Simulation summary

LaIr2Ga3 in Cmcm; DFT (r2SCAN); main component V_zz of the EFG tensor at La: -11.9 ×10²¹ V/m²; quadrupole asymmetry parameter for lanthanum: 0.24; modulus of the lanthanum nuclear quadrupole coupling e²Qq/h: 59.1 MHz; frequency of the uppermost La NQR line: 12.6 MHz
Sn3Y in Cmcm, #63; DFT (r2SCAN); CIE 1976 lightness: 84; CIELAB a*: 0.00; CIELAB yellow-blue coordinate b*: 5; CIELAB chroma: 5
C9H13ClN2O5 in P-1, #2; r²SCAN+rVV10; main component V_zz of the EFG tensor at Cl: 0.39 ×10²¹ V/m²; quadrupole asymmetry parameter for chlorine: 0.96; modulus of the chlorine nuclear quadrupole coupling e²Qq/h: 0.775 MHz; frequency of the uppermost Cl NQR line: 0.444 MHz
CeMn2UO8 in I-4; r²SCAN+U; ab-plane effective electron mass: 3.4 m₀; effective mass of electrons along the crystallographic c axis: 19 m₀
AgGe2AsS6 in C2/c, #15; hybrid DFT (HSE06); calculated E_g^dir: 2.21 eV; calculated band gap including spin-orbit coupling: 1.97 eV
Cr2CoLi2O6 in C2/m, #12; r²SCAN+U; total magnetic moment per atom: 0.45 Bohr magnetons per atom
C5H5CuN4 in Pca2_1, #29; r²SCAN+rVV10; electron effective mass: 12.00 m₀
CuBa in R-3m, #166; r²SCAN+rVV10; Im ε_inter at ħω = 0.5 eV: 54; Im ε_inter at ħω = 0.75 eV: 33; Im ε_inter at ħω = 1 eV: 22; Im ε_inter at ħω = 1.25 eV: 17; Im ε_inter at ħω = 1.5 eV: 20; Im ε_inter at ħω = 2 eV: 7.3
Bi3RhSr3 in C2/m, #12; hybrid DFT (HSE06); calculated E_gap: 0.00 eV
Ta5W4Al in P4/mmm; DFT (r2SCAN); shortest Ta–W bond length: 2.74 angstrom; shortest Ta–Al bond length: 2.79 angstrom
Pb3ZrTi2O9 in Pmm2; DFT (r2SCAN); number of 3d electrons per titanium atom in filled states: 2.0; titanium 3d band centre (filled states only, valence band top at zero): -3.48 eV; number of 2p electrons per oxygen atom in filled states: 4.9; oxygen 2p band centre (filled states only, valence band top at zero): -2.68 eV
AlInAu2Te4 in I-4, #82; r²SCAN+rVV10; number of 5d electrons per gold atom in filled states: 9.8; gold 5d band centre (filled states only, valence band top at zero): -3.88 eV; number of 5s electrons per indium atom in filled states: 1.2; indium 5s band centre (filled states only, valence band top at zero): -6.42 eV; number of 5p electrons per indium atom in filled states: 1.7; number of 3p electrons per aluminum atom in filled states: 1.8